Q: What does r2SCAN give for tetragonal Cu4Au4Sn in #87?
A: The R(450 nm) is 60 %, the R(550 nm) is 63 %, the R(633 nm) is 70 % and the R(650 nm) is 72 %.

Q: What does r2SCAN give for LaCo in P63/mmc?
A: The volume scaling exponent of the magnetic moment is 1.46 and the bulk modulus under hydrostatic loading is 57.7 GPa.

Q: What does r²SCAN+rVV10 give for monoclinic Tl3MnPu2Se6 in #12?
A: The electronic density of states N(EF) with SO coupling is 0.42 per eV per atom.

Q: What does r2SCAN give for tetragonal NbCo2Rh in #123?
A: The plasma frequency is 4.25 eV, the vF,rms is 3.65 ×10⁵ m/s, the resistivity–mean free path product (ρλ) is 12.0 ×10⁻¹⁶ Ω m², the ħω_p,min is 4.05 eV, the maximum plasma energy ħω_p is 4.35 eV and the figure of merit ρλ along the optimal transport axis is 11.3 ×10⁻¹⁶ Ω m².

Task: estimate the r²SCAN+rVV10 result for triclinic NaAuI6 in #2.
Answer: energy above the convex hull 22 meV per atom, energy of cohesion 2.08 eV atom⁻¹, mass per unit volume 5.03 g/cm3 and ΔEf with SOC -0.367 eV atom⁻¹

Task: estimate the r2SCAN result for monoclinic Na3Hg2IrO6 in #12.
Answer: plasma frequency 0.77 eV, vF,rms 2.78 ×10⁵ m/s, resistivity–mean free path product (ρλ) 254 ×10⁻¹⁶ Ω m², ħω_p,min 0.03 eV, maximum plasma energy ħω_p 1.24 eV and figure of merit ρλ along the optimal transport axis 103 ×10⁻¹⁶ Ω m²

Task: estimate the r²SCAN+rVV10 result for CaY2Se4 in Pnma.
Answer: calculated E_gap 1.5 eV

Task: estimate the r²SCAN+rVV10 result for Fr2AgInBr6 in Fm-3m.
Answer: average electron effective mass 0.21 m0